{"formula": "InAlN2", "sg": "P3m1", "xc": "PBE", "density ρ [g/cm^3]": 5.318, "⟨dNN⟩ [Å]": 1.967, "lattice parameter along the a axis [Å]": 3.336, "c lattice constant [Å]": 5.500, "average nearest-neighbor distance at the 4-coordinate In site [Å]": 2.137}
{"formula": "ordered AlP0.75As0.25", "sg": "R-3m", "xc": "GFN1-xTB (tight binding)", "lowest zone-center optical phonon frequency (negative if imaginary) [cm-1]": 88.04}
{"formula": "VTi2WSi4", "sg": "Pmm2", "case": "-2.25% biaxial strain in the (001) plane", "xc": "PBE", "DOS within ~0.2 eV of EF [states/eV per atom]": 0.601, "elastic strain energy [meV per atom]": 13.62, "mean in-plane stress σ∥ (positive = tensile) [GPa]": -6.366}
{"formula": "SbRuO3", "sg": "R3c", "xc": "PBEsol", "volume [Å^3/atom]": 11.3}